First-principles data

ScOF (space group Pmmn, orthorhombic) was studied in r²SCAN+rVV10 shifted to the HSE06 gap, where its refractive index for 589 nm light polarised parallel to the a-axis equals 1.84, its refractive index for 589 nm light polarised parallel to the b-axis equals 1.92 and its refractive index nc at 589 nm equals 1.76. KLiCe2Se4 (space group Cmcm, orthorhombic) was studied in r²SCAN+rVV10 shifted to the HSE06 gap, where its refractive index for 589 nm light polarised parallel to the a-axis equals 2.26, its refractive index for 589 nm light polarised parallel to the b-axis equals 2.22 and its refractive index nc at 589 nm equals 2.25.